amorphous SiO2 with 4.1 Si-CH3 per nm², C atom (in C3H6O2; bonded to 2 H and 2 C) of reacted EtCOOH (turned into C4H9O2 (with CH3 from the slab, on Si)), coverage 0.69 per nm²; HSE06 ΔSCF on r2SCAN+rVV10 geometries (remark: its lab check passed, but had no case like this; one small patch, and a learned potential made the glass; other products may be lower); carbon 1s ionisation energy referred to the adsorbate-free surface's vacuum level after calibration against a single measured line 290.00 eV